DFT results

| Formula | Space group | System | Theory | Remark | Result |
|---|---|---|---|---|---|
| MgAgAs-type TiPtGe | - | (110) in-plane biaxial strain of +1.2% | TASK | - | hole mass (harmonic mean over directions) 0.565 m_e |
| triclinic Br2 I2 Se1 W1 | P1 | - | DFT-LDA | doubtful | hole mass (harmonic mean over directions) 1.506 m_e |
| cubic ordered Cs0.5Rb0.5CuH2 | F-43m | - | DFT (PBEsol) | - | hole mass (harmonic mean over directions) 0.793 m_e |
| tetragonal ordered Mg0.5Cd0.5Te | P-4m2 | - | r2SCAN meta-GGA | - | hole mass (harmonic mean over directions) 0.347 m_e; shear modulus (Hill average) 13.90 GPa; Young's modulus (Hill average) 37.30 GPa; elastic constant C11 61.87 GPa; elastic constant C12 22.68 GPa |
| triclinic C4H10N4Se2 | P-1 | at a pressure of 4 GPa | r2SCAN+rVV10 | - | hole mass (harmonic mean over directions) 1.454 m_e |
| rhombohedral Cd1 H1 Li1 Se1 | R-3m | at the lattice parameters of LiZnSeH | PBEsol+D3(BJ) | doubtful: it relaxed to a cell whose proportions differ from the given one's by over 8% | hole mass (harmonic mean over directions) 0.425 m_e |
| monoclinic Al3 Ga3 S6 Se2 Te1 | Cm | (001) in-plane biaxial strain of +3%, no out-of-plane cell relaxation | DFT-LDA | - | hole mass (harmonic mean over directions) 0.811 m_e |
| K2NiF4-type calcium orthogermanate | I4/mmm | - | TASK | - | hole mass (harmonic mean over directions) 1.362 m_e |
| Rb2HCl | P4/mmm | - | r2SCAN meta-GGA | - | hole mass (harmonic mean over directions) 1.639 m_e; shear modulus (Hill average) 8.40 GPa; Young's modulus (Hill average) 21.24 GPa; elastic constant C11 25.64 GPa; elastic constant C12 14.76 GPa |
| monoclinic C3H5AuClN | P21/m | at a pressure of 2 GPa | r2SCAN+D3(BJ) | doubtful: two programs disagree under rVV10 | hole mass (harmonic mean over directions) 2.331 m_e |
| triclinic C14H14Cl2CdN2O | P-1 | - | HSE06+D3 | doubtful | hole mass (harmonic mean over directions) 2.455 m_e |
| tetragonal ordered Sc0.4Ga0.2Al0.4N | I-4m2 | - | r2SCAN meta-GGA | doubtful | hole mass (harmonic mean over directions) 0.951 m_e |
| magnesium dichloride | - | freestanding sheet, biaxial in-plane strain ε = +0.5% | DFT (PBEsol) | - | hole mass (harmonic mean over directions) 0.953 m_e; energy relative to the unstrained cell 0.266 meV/atom; mean in-plane stress, positive in tension 0.246 N/m |
| C6H2Cl2O4 | P21/c | at 1.5 GPa | rVV10 | - | hole mass (harmonic mean over directions) 2.469 m_e |
| monoclinic ordered PbSn3Se3.5S0.5 | Cm | (010) in-plane biaxial strain of +2%, no out-of-plane cell relaxation | rev-vdW-DF2 | - | hole mass (harmonic mean over directions) 0.225 m_e; energy relative to the unstrained cell 4.053 meV/atom; mean in-plane stress, positive in tension 1.139 GPa |
| InGa2S3 | C2/m | - | rev-vdW-DF2 | - | hole mass (harmonic mean over directions) 1.252 m_e |